DFT results

Task: estimate the r2SCAN result for a neutral vacant arsenic site (site 2 of 6) in Al6 As6 Ga1 P1 (R3m) (42-atom simulation cell).
Answer: average outward breathing displacement of the defect's nearest neighbours -0.256 Å and maximum host-atom displacement 0.416 Å

Task: estimate the r2SCAN result for a neutral N vacancy in Ti2SnN (P63/mmc) (32-atom cell).
Answer: average outward breathing displacement of the defect's nearest neighbours 0.035 Å and maximum host-atom displacement 0.036 Å

Task: estimate the r2SCAN result for a neutral hafnium-on-platinum antisite defect (site 3 of 4) in Bi1 Hf2 Pt9 (P4/mmm) (24-atom simulation cell).
Answer: average outward breathing displacement of the defect's nearest neighbours 0.008 Å and maximum host-atom displacement 0.178 Å

Task: estimate the r2SCAN result for a neutral vacant phosphorus site (site 3 of 5) in Ga6 N1 P5 (P3m1) (48-atom simulation cell).
Answer: average outward breathing displacement of the defect's nearest neighbours -0.098 Å and maximum host-atom displacement 0.391 Å

Q: What does PBEsol give for a neutral germanium-on-silicon antisite defect (site 2 of 4) in Ge3 Si2 Sn1 (Pm) (24-atom simulation cell)?
A: The average outward breathing displacement of the defect's nearest neighbours is 0.037 Å and the maximum host-atom displacement is 0.044 Å.

Q: What does r2SCAN give for a neutral vacant rhodium site in Rh3 Sr2 Zn1 (R3̄m) (24-atom simulation cell)?
A: The average outward breathing displacement of the defect's nearest neighbours is 0.023 Å and the maximum host-atom displacement is 0.127 Å.

Q: What does r2SCAN give for a neutral Ag-on-Ga antisite (4-fold site) in Sr2Au4AgGa3 (C222) (30-atom cell)?
A: The average outward breathing displacement of the defect's nearest neighbours is 0.178 Å and the maximum host-atom displacement is 0.215 Å.

Q: What does r2SCAN give for a neutral vacant cadmium site (site 1 of 2) in Cd1 Na1 S3 Sb1 (C2/c) (24-atom simulation cell)?
A: The average outward breathing displacement of the defect's nearest neighbours is 0.416 Å and the maximum host-atom displacement is 0.496 Å.

Task: estimate the r2SCAN result for a neutral vacant palladium site in Ag3 Pd1 Sb4 Sr2 (P4̄m2) (40-atom simulation cell).
Answer: average outward breathing displacement of the defect's nearest neighbours 0.020 Å and maximum host-atom displacement 0.041 Å

Q: What does r2SCAN give for a neutral vacant tungsten site in Mg1 O6 W1 Zn2 (R3) (40-atom simulation cell)?
A: The average outward breathing displacement of the defect's nearest neighbours is 0.237 Å and the maximum host-atom displacement is 0.429 Å.

Q: What does r2SCAN give for a neutral In vacancy (next to 3 As and 1 Sb) in In4Al3As4Sb3 (Cm) (42-atom cell)?
A: The average outward breathing displacement of the defect's nearest neighbours is -0.679 Å and the maximum host-atom displacement is 2.466 Å.

Q: What does r2SCAN give for a neutral bismuth-on-thallium antisite defect (site 1 of 2) in Bi1 Sc1 Se4 Tl2 (P2/m) (32-atom simulation cell)?
A: The average outward breathing displacement of the defect's nearest neighbours is 0.004 Å and the maximum host-atom displacement is 0.251 Å.